{"formula": "amorphous SiO2 surface with an OH density of 4.1 nm⁻²", "case": "reaction O-H* + MoF6 → O-MoF5* + HF at a full inhibitor layer of acetic acid (bound by AcOH + OH* → C2H3O2* + H2O; 3.4 per nm²), surface cell area 1.45 nm²", "xc": "r²SCAN+rVV10", "remark": "one patch of a glass that a learned potential made; the slab has a lower form", "reacting H-F distance at the transition state [Å]": 1.07, "reacting Mo-O distance at the transition state [Å]": 2.10, "reacting O-H distance at the transition state [Å]": 1.32, "reacting Mo-F distance at the transition state [Å]": 2.18}